DFT results

HSE06 run on (001) Mg₄LaIr₂ surface [P4₂/mnm], 10.0 Å thick film finished: calculated band gap = 0.00 eV
N12-SX run on (101̄1) tin sesquiselenide surface [R3̄c], 5.8 Å thick film finished: calculated band gap = 1.00 eV
HSE06 run on (010) LaCoAl surface [P2₁/c], 8.8 Å thick film finished: calculated band gap = 0.00 eV
HSE06 run on TiNiCu₂ [P2₁/m] finished: calculated band gap = 0.00 eV
HSE06 run on magnesium orthostannate [Pbam] finished: calculated band gap = 4.75 eV
PBEsol run on BeCu₂SnS₄ [C2] (remark: doubtful: it relaxed to a cell whose proportions differ from the given one's by over 8%) finished: calculated band gap = 0.57 eV
HSE03 run on (110) NiAu₃ surface [P4/mmm], 8.2 Å thick film finished: calculated band gap = 0.00 eV
r2SCAN+D3(BJ)-ATM run on MgSc₅Zn₄ [P4/mmm] finished: calculated band gap = 0.00 eV
PBEsol run on TiTaMoAl [P4mm], (110) surface, 4.6 Å film finished: calculated band gap = 0.00 eV
HSE06 run on (100) In₂GeTe₆ surface [C2/c], 12.4 Å thick film finished: calculated band gap = 0.57 eV
WC run on MoTlO₄ [Cmmm] finished: calculated band gap = 0.00 eV
HSE06 run on LaSn, thin (001)-oriented layer, ~13 Å thick, outermost La replaced by Ba finished: calculated band gap = 0.00 eV
HISS run on (001) Ni₅GeAs₂ surface [Immm], 16.8 Å thick film finished: calculated band gap = 0.00 eV
HSE06 run on PtIn₂ [I4/mcm] finished: calculated band gap = 0.00 eV
PBEsol run on (010) Au₂GaSn₂ surface [Cmc2₁], 6.5 Å thick film finished: calculated band gap = 0.00 eV
HSEsol run on (100) Au₃Cu₇ surface [C2/m], 6.6 Å thick film finished: calculated band gap = 0.00 eV